| formula | system | theory | remark | shortest nonbonded distance from F of the adsorbed species to Ge of the substrate surface [Å] | largest adsorption-induced change in C-F bond length [Å] | largest adsorption-induced change in C-H bond length [Å] |
|---|---|---|---|---|---|---|
| adsorbed CHF3 on the Si0.5Ge0.5(100)-2×1 surface with singly H-terminated dimers (one H per dimer atom) | coverage 0.82 per nm², intact | r2SCAN+rVV10 | one random arrangement of the alloy | 3.38 | 0.007 | 0.000 |